DFT results

amorphous phase of In-Ga-Zn-O with 1:4:1 cation stoichiometry, O atom (bonded to 1 In, 2 Ga and 1 Zn; 3.08 Å from the defect) at an O vacancy (charge 0; the missing O was bonded to 1 In and 3 Ga; nearest metals Ga at 1.5 Å, Ga at 2.0 Å, Ga at 2.4 Å, In at 2.5 Å and Ga at 3.2 Å)
functional: LAK on r2SCAN geometries
remark: such values missed their lab check; a learned potential made the glass
electric quadrupole coupling constant C_Q of the O-17 nucleus: 2.75 MHz

CHF₂(ads) → CF₂(ads) + H(ads) on the Rh(100) surface
functional: harmonic transition-state theory on rev-vdW-DF2
remark: this method missed its lab check on barriers
log10 of the forward rate constant in s⁻¹ at 200 °C: 11.1
log10 of the forward rate constant in s⁻¹ at 300 °C: 11.3
log10 of the forward rate constant in s⁻¹ at 400 °C: 11.4
300 °C reverse rate constant per site at unit coverages, log10(k/s⁻¹): 5.7

reaction Si2Cl6* → 2 SiCl3* on Si-terminated IrSi(011) (axes b < a < c) precovered with 2.5 CH2CHCH2 per nm², lateral cell area: 1.57 nm²
functional: harmonic transition-state theory on RPBE//rev-vdW-DF2
remark: the barrier may be too high, as the path starts above the reactants' lowest state; the barrier may be too low, as DFT didn't follow the whole path; may be too fast, as any rise to the separated fragments isn't counted; the reactant is unbound in this method, so this means little
log10 of the forward rate constant in s⁻¹ at 200 °C: -19.6
log10 of the forward rate constant in s⁻¹ at 300 °C: -13.6
log10 of the forward rate constant in s⁻¹ at 400 °C: -9.4

HfZrO₄ (space group Pc, monoclinic), H interstitial defect complexed with a Ga atom occupying a Hf lattice site, polar orthorhombic phase, Hf and Zr in alternate (001) planes, charge +1, spin 1/2, about C1 symmetry, nucleus: Zr with 7 O at 2.04 to 2.28 Å, 2.14 Å from the atom with the most spin
functional: r2SCAN on HSE06 geometries
remark: a lower, rearranged state exists; the sign means little, as η is near 1
⁹¹Zr quadrupole coupling constant CQ: 13.8 MHz

corundum (Al₂O₃), Pt interstitial defect, charge -1, spin 1/2, about C1 symmetry, nucleus: O with 3 Al at 1.77 to 1.95 Å, 2.68 Å from the atom with the most spin
functional: HSE06 hybrid DFT
remark: this charge is never the stable one
atomic p spin population ρp (PAW sphere): 0.013 electrons

(101)-oriented α-cristobalite SiO₂ with 4.9 single surface silanol groups per square nanometer, etch step (*NH)Si(CH3)3 + HF(g) + H2O(g) → *NH2 + H2O(g) + SiF(CH3)3(g) (HF breaking the last Si-N back bond, with H2O as the proton's relay), 1.63 nm² slab model
functional: rev-vdW-DF2//r2SCAN+rVV10
remark: not checked against measurements
reaction energy from separated reactants to separated products: -0.39 eV
net energy change from separated reactants to separated products at the best site located: -0.65 eV
energy of the adsorbed products relative to the separated reactants: -1.52 eV

Pca2₁ Hf₀.₅Zr₀.₅O₂ with Y on 6.25% and W on 3.12% of the cation sites, σ = 0, single SQS configuration, Zr₁₅Hf₁₄Y₂WO₆₄
functional: r2SCAN+rVV10
effective CN of Y: 6.7
d_mean(Y), bond length: 2.260 angstrom
effective CN of Hf: 6.7
d_mean(Hf), bond length: 2.132 angstrom
effective CN of Zr: 6.7
d_mean(Zr), bond length: 2.145 angstrom

Zn₂SnO₄ (P₄₁₂₂):Cl_O 3.12%, 1.5×10²¹ cm⁻³, q = 0 dopants repeated periodically, site bonded to 3 Zn and 1 Sn, r2SCAN lattice constants of the undoped host, site point group 1, spin-orbit omitted
functional: HSE06 on r2SCAN geometries
remark: not checked against measurements
penetration of the Fermi level into the conduction band: 1.418 eV

SiH₃Cl* dissociation to SiH₃* and Cl* on C₆H₆-precovered (1.7 nm⁻²), Si-terminated C54-TiSi₂(111), lateral cell area: 1.82 nm²
functional: harmonic transition-state theory on r2SCAN+rVV10//rev-vdW-DF2
remark: the same calculation in rev-vdW-DF2 missed its lab check on clean surfaces' barriers; a pose with a barely broken bond is lower; an adsorbed state may be short-lived; only an estimate, as no saddle converged
log10 of the forward rate constant in s⁻¹ at 200 °C: 10.1
log10 of the forward rate constant in s⁻¹ at 300 °C: 10.5
log10 of the forward rate constant in s⁻¹ at 400 °C: 10.8

a-InGaO (In:Ga = 2:1), O atom (bonded to 4 In; 3.74 Å from the defect) at an O vacancy (charge +2; the missing O was bonded to 2 In and 1 Ga; nearest metals Ga at 1.9 Å, In at 2.5 Å, In at 2.8 Å, In at 3.2 Å and In at 3.6 Å)
functional: LAK on r2SCAN geometries
remark: such values missed their lab check; a learned potential made the glass; includes a lasting rearrangement of the glass
electric quadrupole coupling constant C_Q of the O-17 nucleus: -2.15 MHz

o-HfO₂ (space group Pca2₁, orthorhombic), C atom occupying an O lattice site, at the O site with 4 Hf neighbors (average distance 2.18 Å), spin moment 0 μB in the +4 charge state and 1 μB in the +3 charge state, with the +3 charge state in a metastable structure
functional: DD-r2SCAN
remark: it has rearranged away from the named sites; such values missed their lab check
lattice relaxation energy in charge state +4, starting from the relaxed structure of charge state +3: 1.44 eV
HR factor, q = +4, starting at the q = +3 geometry: 68
effective phonon energy at charge +4, +4/+3 configuration coordinate: 18 meV
lattice relaxation energy in charge state +3, starting from the relaxed structure of charge state +4: 1.34 eV
HR factor, q = +3, starting at the q = +4 geometry: 61
effective phonon energy at charge +3, +4/+3 configuration coordinate: 18 meV

1T-HfS2 (space group P-3m1), Co on Hf's site, in the growth that favours it most, with chemical potentials relative to the elements of -0.9 eV for Co and -4.75 eV for Hf
functional: r2SCAN+rVV10 with HSE06 band edges
remark: a lower state may be missing; not checked against measurements
E_f(q = -2, EF = E_VBM): 3.63 eV